First-principles data

## (001)-oriented NbMn4P2 surface (P4_2/mnm), 5.4 Å film
r²SCAN results
surface energy: 2.90 J/m2

## Nb2AuC (P6_3/mmc), point defect B_C, 1 in 8
r²SCAN-L results
density of states within about 0.4 eV of the Fermi level: 0.571 states/eV per atom

## RbAgZnSe2 (C2/m), point defect Pb_Ag, 1 in 6
HSE06 results
calculated widest gap near the Fermi level: 1.031 eV
calculated gap between filled and empty levels: 0.949 eV
net spin moment of the cell: 1 μB
largest spin moment on one atom: 0.323 μB

## In4Ga3Sb7 (Cm), Zn substituting for In (site 1 of 4), 1 in 12
HSE06 results
calculated gap between filled and empty levels: 0.000 eV

## Ba3ZnN2O (P4/mmm), Si substituting for N, 1 in 8
LDA results
remark: doubtful: the moment doesn't fit the electron count, so bands are partly filled on this k-mesh
calculated widest gap near the Fermi level: 0.502 eV
calculated gap between filled and empty levels: 0.000 eV

## Ru3IrCu2Al6 (P4/mmm), neutral Al vacancy (next to 6 Al and 8 Ru), 48-atom cell
r²SCAN results
mean outward shift of the defect site's first shell of neighbours: -0.032 Å
largest shift of a host atom: 0.071 Å

## Nb3W2Mo3 (P-1)
optB88-vdW results
remark: doubtful: it includes the strain energy of another functional's geometry
energy of formation: -0.11 eV/atom

## (001)-oriented Ti6Co5Cu surface (Immm), 6.3 Å film
PBEsol+DMFT results
largest lasting moment of a d shell in the paramagnet: 0.155 μB
largest instantaneous moment of a d shell: 1.657 μB
mass enhancement of the quasiparticles: 1.274

## ordered Sc0.25In0.5Al0.25N (R-3m), point defect Al_In⁰, 32-atom cell
r²SCAN results
calculated widest gap near the Fermi level: 2.155 eV
calculated gap between filled and empty levels: 2.155 eV

## (010)-oriented MoPtPd surface (Imm2), 9.8 Å film
HISS results
remark: doubtful: it includes the strain energy of another functional's geometry
surface energy: 2.90 J/m2

## ordered Hf0.5Zr0.5H2S2 (C2/m)
BEEF-vdW results
bulk modulus: 18 GPa

## CaLaCo4Ge4 (P4/mmm)
PET-OMat-S (machine-learned potential) results
volume: 16.9 Å³/atom

## TiVC (I-4m2), (100) surface, 6.2 Å film
GGA-PBEsol results
surface energy: 2.29 J/m2

## RbLiHgF6 (P312)
r²SCAN results
remark: doubtful: it includes the strain energy of another functional's geometry
energy of formation: -1.91 eV/atom

## Sr2Pd4CuGa3 (P-4m2)
LDA results
density of states within about 0.4 eV of the Fermi level: 0.479 states/eV per atom

## delta-Al3Ni2 (P-3m1), Cu substituting for Ni, 1 in 18
LDA results
density of states within about 0.4 eV of the Fermi level: 0.267 states/eV per atom